## Rb2CdP2O6 in R-3m
r2SCAN results
electron density of states mass: 0.48 m_e
effective density of conduction states at 300 K: 8.4e+18 per cm³
distance to the next conduction band: 2.52 eV
hole mass: 1.3 m_e
hole density of states mass: 5.0 m_e
effective density of valence states at 300 K: 2.8e+20 per cm³

## ZnInSbF6 in P3
r2SCAN+rVV10 results
electron density of states mass: 1.2 m_e
effective density of conduction states at 300 K: 3.4e+19 per cm³
distance to the next conduction band: 1.07 eV
hole mass: 2.8 m_e
hole density of states mass: 4.0 m_e
effective density of valence states at 300 K: 2e+20 per cm³

## Ni2HfSnO6 in R3
r2SCAN+U results
electron density of states mass: 0.35 m_e
effective density of conduction states at 300 K: 5.1e+18 per cm³
distance to the next conduction band of its spin: 0.59 eV
distance to the conduction bottom of the other spin: 0.01 eV
hole mass: 4.7 m_e
hole density of states mass: 12 m_e

## C12H14MnN4O14 in P-1
r2SCAN+U+rVV10 results
electron density of states mass: 2.5 m_e
effective density of conduction states at 300 K: 1e+20 per cm³
distance to the next conduction band of its spin: 0.23 eV
distance to the conduction bottom of the other spin: 0.04 eV
hole mass: 28 m_e
hole density of states mass: 11 m_e